monoclinic SrLaO2(O2) [No. 8] | r2SCAN | theoretical band gap 0.29 eV
orthorhombic Ti4Al2CO [No. 51] | HSE06 | theoretical band gap 0.00 eV
trigonal BaSb2O6 [No. 162], start: r²SCAN | GW (G0W0@r2SCAN) | theoretical band gap 5.76 eV
orthorhombic Mg3CdSe4 [No. 31] | HSE06 | theoretical band gap 3.14 eV
hexagonal SrGa(BO3)F2 [No. 190] | r2SCAN | theoretical band gap 6.00 eV
pyrochlore Hg2Nb2O7 | HSE06 | theoretical band gap 2.09 eV; vs experiment: band gap 1.8 eV (n-type electrode)
enargite-type Cu3PS4 | DD-r2SCANH with spin-orbit coupling | theoretical band gap 2.18 eV
tetragonal Bi3O2S3 [No. 139] | r2SCAN+rVV10 | theoretical band gap 0.52 eV